First-principles data

crystal & symmetry & method & remark & largest atomic moment [μB] & magnetisation [T] & size of the spin polarisation at Fermi level [%] & lead of parallel spins over the best other order [meV per magnetic atom] \\
\hline
Zr$_2$Cu$_3$ & I4/mmm & r2SCAN meta-GGA & the magnetic order is undecided & 0.25 & 0.00 & 0.00 & -2 \\
Ni$_{24}$Ru$_3$OsZn$_4$ & P4/mmm & r2SCAN meta-GGA & - & 1.81 & 0.69 & 39 & 17 \\